DFT results

Calculations on monoclinic Ba6SeSTe4 (C2/m) with PET-MAD-S 1.6 (machine-learned potential) yield a softest optical mode frequency at q = 0 (negative if unstable) of 45.72 cm⁻¹.